We ran DFT (LDA) on orthorhombic CoSe2 (space group Pnnm) and found that its DOS within ~0.4 eV of E_F is 0.719 states/eV per atom.

When Hf2Zr3C2N3 (space group Cm) is calculated with r2SCAN-L, the DOS within ~0.4 eV of E_F is 0.236 states/eV per atom.

We ran SCAN+rVV10 on Pd2InS3 (space group P-3m1) and found that its DOS within ~0.4 eV of E_F is 0.417 states/eV per atom.

When a neutral Mo vacancy (site 1 of 4) in TaW5Mo3 (space group P-1) (36-atom cell) is calculated with DFT (r2SCAN), the DOS within ~0.4 eV of E_F is 0.484 states/eV per atom.

We ran DFT (PBEsol) on Pt2CuAl2 (space group P4/mbm) and found that its DOS within ~0.4 eV of E_F is 0.244 states/eV per atom.

When InBi2Se4 (space group Pbam) is calculated with hybrid DFT (HSE06), the DOS within ~0.4 eV of E_F is 0.237 states/eV per atom.

We ran DFT (r2SCAN) on a neutral Ni vacancy (next to 4 Ni, 6 Pt and 2 V) in VPt5Ni6 (space group Immm) (36-atom cell) and found that its DOS within ~0.4 eV of E_F is 1.242 states/eV per atom.

When Ta replacing Zr in Sc3Zr3MnAs2 (space group P31m) (1 in 9) is calculated with BEEF-vdW, the DOS within ~0.4 eV of E_F is 1.076 states/eV per atom.

When Hf2WSi2 (space group P4/mbm) is calculated with DFT (PBEsol), the DOS within ~0.4 eV of E_F is 0.337 states/eV per atom, the Hill-averaged shear modulus G_H is 127.0 GPa, the Hill-averaged Young's modulus is 312.2 GPa, the elastic stiffness constant C11 is 366.3 GPa, the elastic stiffness constant C12 is 129.0 GPa and the elastic stiffness constant C13 is 120.2 GPa.

When Hf4SnC2As (space group P-6m2) is calculated with DFT (PBEsol) (remark: doubtful: the average over energy may be far from the value at the Fermi level itself, and can even change the other way), the DOS within ~0.4 eV of E_F is 0.338 states/eV per atom.

When Ga replacing Ge in LaRh6Ge3As (space group P-6m2) (1 in 9) is calculated with r2SCAN-L, the DOS within ~0.4 eV of E_F is 0.408 states/eV per atom.

When Ga replacing In (site 1 of 3) in Y2PdIn8 (space group P4/mmm) (1 in 24) is calculated with DFT (r2SCAN), the DOS within ~0.4 eV of E_F is 0.336 states/eV per atom.

We ran WC on ScPd5In4 (space group P4/mmm) and found that its DOS within ~0.4 eV of E_F is 0.401 states/eV per atom.

We ran DFT (r2SCAN) on As replacing Sn in GeSi3C3Sn (space group Pm) (1 in 4) and found that its DOS within ~0.4 eV of E_F is 0.061 states/eV per atom.

We ran DFT (r2SCAN) on TaIrCo6 (space group P4/mmm) and found that its DOS within ~0.4 eV of E_F is 0.857 states/eV per atom, its spin polarization P close to the Fermi level is -53.07 % and its highest spin magnetic moment among all atomic sites is 1.853 Bohr magnetons.

We ran r2SCAN+rVV10 on vanadium replacing Ti in TiMnGa4 (space group P4/mmm) (1 in 4) (remark: doubtful: the cells may be in different spin or electronic states, so their differences needn't come from the stated change) and found that its DOS within ~0.4 eV of E_F is 0.424 states/eV per atom and its total spin moment m_s of the cell is 3.447 Bohr magnetons.

When a neutral missing C atom (site 1 of 2) in Hf4Ti2Al3C3 (space group C2/c) (24-atom cell) is calculated with hybrid DFT (HSE06), the DOS within ~0.4 eV of E_F is 0.331 states/eV per atom.

When Cd replacing Ga (4-fold site) in Ba6Ga5N (space group R-3c) (1 in 10) is calculated with r2SCAN+SOC, the DOS within ~0.4 eV of E_F is 0.457 states/eV per atom.

When Ag substituting for Au in B11 TiAu (space group P4/nmm) (25% Ag) is calculated with hybrid DFT (HSE06), the DOS within ~0.4 eV of E_F is 0.398 states/eV per atom.

We ran r2SCAN+D3(BJ) on Sb substituting for Te in Mo2ReS5Te (space group Cm) (1 in 4) and found that its DOS within ~0.4 eV of E_F is 0.255 states/eV per atom.

When a neutral Nb vacancy in Nb2Ru (space group I4/mmm) (27-atom cell) is calculated with hybrid DFT (HSE06) (remark: doubtful), the DOS within ~0.4 eV of E_F is 0.467 states/eV per atom.

We ran DFT (LDA) on Sn replacing Al in HfCu2Al (space group P63/mmc) (1 in 8) and found that its DOS within ~0.4 eV of E_F is 0.356 states/eV per atom.

We ran MS0 on a neutral Pt-on-Ir antisite in Y2IrPt3Al4 (space group P-4m2) (40-atom cell) and found that its DOS within ~0.4 eV of E_F is 0.520 states/eV per atom.

When Ge replacing Si in Fe2Al3Si (space group Fd-3m) (1 in 4) is calculated with AM05, the DOS within ~0.4 eV of E_F is 0.603 states/eV per atom.